DFT results

According to r2SCAN, orthorhombic iron silicide Fe5Si [Cmmm] has a N(EF) of 0.56 per eV per atom.